{"compound": "BaFe2C2", "space_group": "I4/mmm", "method": "PBEsol", "lowest zone-center optical phonon frequency (negative if imaginary) [cm⁻¹]": 91.38}
{"compound": "Ta3Ni intermetallic", "space_group": "Pm-3n, no. 223", "system": "on the lattice of Ta3Pd", "method": "MACE-MPA-0 (machine-learned potential)", "lowest zone-center optical phonon frequency (negative if imaginary) [cm⁻¹]": 73.66}
{"compound": "NiSn intermetallic", "space_group": "Pmmn, no. 59", "method": "r²SCAN", "lowest zone-center optical phonon frequency (negative if imaginary) [cm⁻¹]": 77.73}
{"compound": "cobalt phosphosulfide", "space_group": "Pmn2_1, no. 31", "system": "-2% uniaxial strain along [100]", "method": "PBEsol", "lowest zone-center optical phonon frequency (negative if imaginary) [cm⁻¹]": 199.2}
{"compound": "Cu3SbS4", "space_group": "P-43m", "method": "PET-OMAD-S (machine-learned potential)", "lowest zone-center optical phonon frequency (negative if imaginary) [cm⁻¹]": 65.66}
{"compound": "ZrGe2C3", "space_group": "Imm2", "method": "PBE0-1/3", "lowest zone-center optical phonon frequency (negative if imaginary) [cm⁻¹]": 138.9}
{"compound": "ZrPtIn", "space_group": "P63/mmc", "method": "PBEsol", "lowest zone-center optical phonon frequency (negative if imaginary) [cm⁻¹]": 48.02}
{"compound": "BaCo2Ge2 (barium cobalt germanide)", "space_group": "I4/mmm, no. 139", "system": "on the lattice of CaCo2Ge2", "method": "HSE06", "lowest zone-center optical phonon frequency (negative if imaginary) [cm⁻¹]": 159.6}
{"compound": "Hf2AuNi intermetallic", "space_group": "Amm2, no. 38", "method": "SevenNet-0 (machine-learned potential)", "lowest zone-center optical phonon frequency (negative if imaginary) [cm⁻¹]": 66.81}
{"compound": "Hf3Pt2SSe9", "space_group": "P3m1, no. 156", "system": "+1% uniaxial strain along [1-100]", "method": "r²SCAN+rVV10", "lowest zone-center optical phonon frequency (negative if imaginary) [cm⁻¹]": 12.58}
{"compound": "TbRu2B2 (terbium ruthenium boride)", "space_group": "I4/mmm, no. 139", "method": "SevenNet-l3i5 (machine-learned potential)", "lowest zone-center optical phonon frequency (negative if imaginary) [cm⁻¹]": 82.02}
{"compound": "Au5Ge (gold germanide)", "space_group": "C2/m, no. 12", "method": "r²SCAN", "lowest zone-center optical phonon frequency (negative if imaginary) [cm⁻¹]": 27.72}